DFT results

With LDA, we obtain for Cs2BaSrSb2 (space group Pccm) (1 + 1 superlattice) a mean electron effective mass of 0.20 m_e. With PBEsol, we obtain for Cs2AuCuTeSe (space group Cm) (1 + 1 superlattice) a mean electron effective mass of 0.31 m_e. With PBEsol, we obtain for AgAlGaS3Br (space group Pm) (2 + 2 superlattice) a mean electron effective mass of 0.26 m_e. With PBEsol, we obtain for Rb2ZrBr6 (space group Fm-3m) (remark: doubtful) a mean electron effective mass of 1.37 m_e.